Au3Sb2Sn in I4/mmm, #139, (100) facet, 8.0-Å-thick slab by HISS → electron work function 4.73 eV
Pt5Ta4Zn in P4/mmm, #123 by HISS → density of states N(E) averaged over approximately EF ± 0.2 eV 0.304 states/eV per atom
FSeY in P63/mmc, #194, (11-20) facet, 5.9-Å-thick slab by rev-vdW-DF2 → electron affinity 3.91 eV
Ge3Si3N8 in R3, Bi substituting for Ge, 1 in 6 by PBEsol → substitutional energy 4.61 eV